First-principles data

## ZnCdS2 (#129), 2 + 2 superlattice
DFT-r2SCAN results
crystallographic density Dx: 5.447 g/cc
average nearest-neighbour interatomic distance: 2.509 Å
cell length a: 3.758 Å
cell parameter along the c axis: 10.44 Å
Cd–neighbour distance averaged over the 6 closest atoms: 2.685 Å
Zn–neighbour distance averaged over the 6 closest atoms: 2.599 Å

## Li4AgAuSb2 (#115), 2 + 2 superlattice
DFT-r2SCAN results
crystallographic density Dx: 6.735 g/cc
average nearest-neighbour interatomic distance: 2.837 Å
cell length a: 4.661 Å
cell parameter along the c axis: 13.08 Å
Au–neighbour distance averaged over the 8 closest atoms: 2.834 Å
Ag–neighbour distance averaged over the 8 closest atoms: 2.860 Å

## HfTiS4 (#164), 2 + 2 superlattice
r2SCAN+D3(BJ) results
crystallographic density Dx: 4.745 g/cc
average nearest-neighbour interatomic distance: 2.498 Å
cell length a: 3.433 Å
cell parameter along the c axis: 24.32 Å
Ti–neighbour distance averaged over the 6 closest atoms: 2.467 Å
Hf–neighbour distance averaged over the 6 closest atoms: 2.529 Å

## Mg3Cd3SeSTe4 (#8), 2 + 2 superlattice
DFT-HSE06 results
crystallographic density Dx: 4.580 g/cc
average nearest-neighbour interatomic distance: 2.676 Å
cell length a: 19.19 Å
b-axis length: 4.482 Å
cell parameter along the c axis: 17.89 Å
angle between the a and c axes of the conventional cell: 103.5 deg

## Mn4Fe2Pb3Ge3 (#47), 1 + 1 superlattice
DFT-PBEsol results
crystallographic density Dx: 9.716 g/cc
average nearest-neighbour interatomic distance: 2.521 Å
cell length a: 4.275 Å
b-axis length: 5.293 Å
cell parameter along the c axis: 8.845 Å
Ge–neighbour distance averaged over the 6 closest atoms: 2.565 Å

## Sc4ZrTiO2 (#187), 1 + 1 superlattice
DFT-r2SCAN results
crystallographic density Dx: 4.345 g/cc
average nearest-neighbour interatomic distance: 2.462 Å
cell length a: 3.163 Å
cell parameter along the c axis: 15.48 Å
Zr–neighbour distance averaged over the 12 closest atoms: 3.198 Å
Ti–neighbour distance averaged over the 12 closest atoms: 3.099 Å

## HfFeAg4 (#216)
DFT-PBEsol results
crystallographic density Dx: 10.63 g/cc
average nearest-neighbour interatomic distance: 2.787 Å
cell length a: 7.465 Å
Ag–neighbour distance averaged over the 6 closest atoms: 2.639 Å

## LuScMn2Ru2Si2Ge2 (#21), 1 + 1 superlattice
DFT-r2SCAN results
crystallographic density Dx: 7.559 g/cc
average nearest-neighbour interatomic distance: 2.521 Å
cell length a: 5.553 Å
b-axis length: 10.40 Å
cell parameter along the c axis: 5.576 Å
Si–neighbour distance averaged over the 5 closest atoms: 2.388 Å